## SrIn5 in F-43m, substitutional Cd impurity at the In site (6-fold site), 1 out of 20
GGA-PBEsol results
remark: doubtful
substitution energy: 0.00 eV

## CoPt2Al4 in R-3m, (0001)-oriented surface, 13.5-Å-thick slab
LDA (VWN) results
remark: doubtful: it includes the strain energy of another functional's geometry
γ_surf: 1.55 J/m2

## Sc2InAl2N5 in I4mm, substitutional Zr impurity at the Sc site (site 2 of 2), 1 out of 10
r2SCAN meta-GGA results
remark: doubtful
net spin magnetic moment per cell: 0.330 μ_B
largest on-site spin moment: 0.060 μ_B

## Au3Cu13 in Amm2, substitutional Pd impurity at the Au site (next to 2 Au and 10 Cu), 1 out of 6
GGA-PBEsol results
substitution energy: -0.32 eV

## W3MoSe7Te in Pm, substitutional S impurity at the Se site (site 5 of 7), 1 out of 28
r2SCAN+D3(BJ) results
cell parameter a: 5.748 Å
cell length b: 3.324 Å
cell length c: 13.24 Å
average distance from the dopant site to its 3 nearest neighbors: 2.411 Å
relative change in volume per atom: -0.371 %

## SrAl2H2 in P-3m1, (11-20)-oriented surface, 6.8-Å-thick slab
HSE06 hybrid DFT results
density of states N(E) averaged over approximately EF ± 0.2 eV: 0.401 states/eV per atom

## RuRhZnSn in F-43m, neutral Sn vacancy, 32-atom cell, from the pure elements
MACE-MPA-0 (machine-learned potential) results
defect formation enthalpy ΔHf: 3.40 eV

## NiPbF6 in R-3, substitutional Bi impurity at the Pb site, 1 out of 4
r2SCAN meta-GGA results
net spin magnetic moment per cell: 9 μ_B
largest on-site spin moment: 1.867 μ_B

## MnAlB in C2/m, (0 1 0)-oriented surface, 4.4-Å-thick slab
r2SCAN meta-GGA results
magnetization M: 0.75 μB/atom

## RuNi2Al3 in P4/mmm, (101) surface, 11.2 Å film
rMS-RPBEl results
density of states N(E) averaged over approximately EF ± 0.2 eV: 0.529 states/eV per atom

## Ti10Mn8FeRu in I4/mmm
r2SCAN meta-GGA results
remark: doubtful
enthalpy of formation: -0.22 eV per atom

## Pd5SnSe in P4/mmm, neutral Se-site vacancy, 28-atom supercell
mBEEF results
density of states N(E) averaged over approximately EF ± 0.4 eV: 0.441 states/eV per atom